Simulation summary

With TASK, we obtain for MgZn2Te3 [Cc] a calculated excess of the least direct gap over the band gap in TASK of 0.00 eV.
Calculations on orthorhombic KZnPO4 [Pna21] with TASK yield a calculated excess of the least direct gap over the band gap in TASK of 0.00 eV.
Calculations on InOF [Fddd] with TASK yield a calculated excess of the least direct gap over the band gap in TASK of 0.00 eV.
With TASK, we obtain for 1T-PtS2 [P-3m1] a calculated excess of the least direct gap over the band gap in TASK of 0.24 eV.
With TASK, we obtain for orthorhombic Cd3BeS4 [Pmn21] a calculated excess of the least direct gap over the band gap in TASK of 0.00 eV.
Calculations on Sr5W2N7 [P-1] with TASK yield a calculated excess of the least direct gap over the band gap in TASK of 0.00 eV.
Calculations on K2NiF4-type Ba2ZrS4 with TASK yield a calculated excess of the least direct gap over the band gap in TASK of 0.12 eV.
With TASK, we obtain for Mg4Nb2O9 [P-3c1] a calculated excess of the least direct gap over the band gap in TASK of 0.00 eV.
With TASK, we obtain for monoclinic In2GeS4 [C2/m] a calculated excess of the least direct gap over the band gap in TASK of 0.55 eV.
Calculations on tetragonal Ba2CuScO4 [P4/mmm] with TASK yield a calculated excess of the least direct gap over the band gap in TASK of 0.06 eV.
Calculations on monoclinic Mg2C3 [C2/m] with TASK yield a calculated excess of the least direct gap over the band gap in TASK of 0.93 eV.
With TASK, we obtain for tetragonal BaCu2Se2 [I4/mmm] a calculated excess of the least direct gap over the band gap in TASK of 0.00 eV.
Calculations on rhombohedral Y3ScS6 [R3] with TASK yield a calculated excess of the least direct gap over the band gap in TASK of 0.20 eV.
Calculations on orthorhombic AgHg2BS4 [Pmn21] with TASK yield a calculated excess of the least direct gap over the band gap in TASK of 0.00 eV.
Calculations on monoclinic Sr2Ag2ZrS5 [C2/m] with TASK yield a calculated excess of the least direct gap over the band gap in TASK of 0.27 eV.
With TASK, we obtain for trigonal MgZnSeS [P3m1] a calculated excess of the least direct gap over the band gap in TASK of 0.00 eV.